Formula  Space group  System  Method  Remark  Result
intermetallic FeAl  Imma, No. 74  P = 6 GPa  r²SCAN  doubtful: the cells may differ in a second way, such as a distortion that only some of them made, so their differences needn't come from the stated change  distance from iron to the furthest atom in its first coordination sphere 3.084 Å; relative volume variation -3.299 %
intermetallic Co₂Fe₃  C2/m, No. 12  (001)-plane biaxial strain: +2.4%  r²SCAN  -  distance from iron to the furthest atom in its first coordination sphere 2.530 Å; lattice strain Δd/d_0 of the (001) planes -1.214 %